Calculations on the (100) surface of BaCuAs (space group I41md) (11.0 Å film) with r2SCAN yield an E_vac − EF of 3.00 eV.